DFT results

## ilmenite-type CoMnO3, (01-12) facet
r²SCAN results
surface energy: 1.30 J/m2

## Zn3RuO4 in I4/mmm, (211) surface
r²SCAN results
surface energy: 1.05 J/m2

## monoclinic Ba3Sn4Ge2 in C2/m, No. 12
r²SCAN results
density: 5.71 g/cm³
energy above competing phases: 28 meV/atom
cohesive energy: 3.64 eV/atom
states at Fermi level: 0.05 per eV per atom

## triclinic Sc2Si5Sb3 in P-1, No. 2
r2SCAN+rVV10 results
net moment: 0.00 μB/atom

## triclinic CrZn3P4 in P-1, No. 2
r2SCAN+rVV10 results
energy of formation: -0.20 eV/atom

## Zn2InO4 in C2/m
r²SCAN results
remark: the magnetic order is undecided
largest atomic moment: 0.33 μB
magnetisation: 0.04 T
lead of parallel spins over the best other order: 0.0 meV per magnetic atom

## AgHgF2 in I4/mmm
G0W0@r2SCAN results
least direct gap by G0W0 from r2SCAN: 2.25 eV
excess of the least direct gap over the band gap by G0W0 from r2SCAN: 0.81 eV

## Sn2RuSe6 in C2/m
r2SCAN+rVV10 results
volume: 23.3 Å³/atom

## tetragonal Ti2MnFeRuCu in P4/nmm, No. 129
r²SCAN results
largest atomic moment: 3.48 μB
magnetisation: 0.00 T
size of the spin polarisation at Fermi level: 0.00 %
lead of parallel spins over the best other order: -115 meV per magnetic atom

## Li2Ti2VN5 in P-1
r²SCAN results
net moment: 0.00 μB/atom

## BiSb in Pnma
r²SCAN results
density: 7.83 g/cm³
energy above competing phases: 43 meV/atom
cohesive energy: 2.39 eV/atom
states at Fermi level: 0.07 per eV per atom
experiment: BiSb (R-3m): density = 8.392 g/cm³ (284.15 K, specific gravity of Bi-Sb alloy)

## monoclinic Zn2Sb2S5 in P2, No. 3
r2SCAN+rVV10 results
energy of formation: -0.54 eV/atom